Mn6FeGaO2 [Fm-3m]
functional: PBEsol
net magnetization: 1.89 μB per atom

PbHg3S2Se2 [Pmm2], Amm2 order
functional: LDA
electron band mass: 0.44 m0

HfSiO<sub>4</sub> [Pmmm, no. 47]
functional: PBE0
calculated E<sub>g</sub> (direct): 4.436 eV

BaP<sub>2</sub>O<sub>6</sub> [C2/c, no. 15], using the BaAs<sub>2</sub>O<sub>6</sub> cell parameters
functional: r²SCAN0
calculated energy band gap: 7.44 eV